Calculations on Ca at the Ga site near the GaN(0001) interface with Al2O3 on top (3.3 Å from the Al2O3/Ga-face GaN(0001) interface (interface 1), on the GaN side) with HISS (remark: one site in one model; a metastable level in HSE06; the same calculation in HSE06 missed its lab check) yield a (0/-1) charge transition level above the VBM of GaN of 1.10 eV.

Calculations on V_N with H added near the fully strained Al0.25Ga0.75N/GaN(0001) interface (1.6 Å into the Al0.25Ga0.75N from interface 2, the N face, (000-1), of GaN against Al0.25Ga0.75N) with HSE06 (remark: one site in one model; the passivant doesn't stay bonded at the defect; this method missed its lab check) yield a (+2/0) charge transition level above the VBM of GaN of 2.24 eV.